gas-phase silylation reaction AlH(CH$_3$)$_2$ + SiH$_2$Cl$_2$ → AlH(SiHCl$_2$)(CH$_3$) + CH$_4$; ωB97M-V//ωB97X-D3(BJ) (remark: not checked against measurements); ΔH‡(298 K) relative to separated reactants on the singlet surface 131.1 kJ mol⁻¹
Si(nPr)Cl3 adsorbed on TiN(111), with a full layer of NH in the places of the next N, 1.08 intact molecules per nm²; vdW-DF2 (remark: not checked against measurements; an idealized termination); adsorption energy E$_{ads}$ (negative = exothermic) -0.59 eV
reaction Si2* → 2 Si* on Ni-terminated δ-Ni2Si(100) (axes b < a < c); optB88-vdW//rev-vdW-DF2 (remark: not checked against measurements; the surface itself rearranges); Δ$_r$E for separately adsorbed species 0.01 eV
gaseous AsH2(tBu), name: (tert-butyl)arsine; binary-encounter-Bethe (BEB) theory on Hartree-Fock orbitals with an ωB97M-V threshold (remark: not checked against measurements); total electron-impact ionization cross section Q$_{ion}$(70 eV) 15.2 Å²; total electron-impact ionization cross section Q$_{ion}$(100 eV) 14.6 Å²; total electron-impact ionization cross section Q$_{ion}$(200 eV) 11.3 Å²; total electron-impact ionization cross section Q$_{ion}$(500 eV) 6.48 Å²; total electron-impact ionization cross section Q$_{ion}$(1000 eV) 3.89 Å²
iron (No. 229), shear plane (001), shear direction [100], remaining stresses zero; RPBE (remark: functionals differ widely for this metal); shear stress based on instantaneous area at a shear strain γ of 1.4% 1.19 GPa; shear stress based on instantaneous area at a shear strain γ of 3.5% 2.91 GPa; shear stress based on instantaneous area at a shear strain γ of 7% 6.13 GPa; shear stress based on instantaneous area at a shear strain γ of 10.5% 9.57 GPa; shear stress based on instantaneous area at a shear strain γ of 12.2% 10.9 GPa; shear stress based on instantaneous area at a shear strain γ of 14% 12.0 GPa
amorphous ZrO2, one Kr atom, at one cell's lowest site, centred 2.26 Å from the nearest atom of the undisturbed glass, closest contact Kr to O 2.53 Å, at rest; r²SCAN+rVV10 (remark: a learned potential made the glass; bonds of the glass change); highest harmonic vibrational wavenumber of the guest in the rigid glass 210 cm-1; 2nd highest harmonic frequency from the guest-only partial Hessian 150 cm-1; harmonic vibrational frequency of the guest's 3rd highest mode with the glass atoms frozen 90 cm-1
CH2N adsorbed on Ir(111); rev-vdW-DF2; shortest C-Ir distance (adsorbate C, surface Ir) 2.16 Å; shortest N-Ir distance (adsorbate N, surface Ir) 2.01 Å; C–H bond length in the adsorbate 1.09 Å; C–N bond length in the adsorbate 1.38 Å
Te-substitutional N in freestanding ML 2H-WTe$_2$; hybrid DFT (HSE06) (remark: such sites, shapes and spins missed their lab check); μ$_{spin}$, net, at charge -1 0.0 μ_B; shortest N–W bond length, charge state -1 1.99 Å; Bader charge of N for the defect in charge state -1 -1.36 e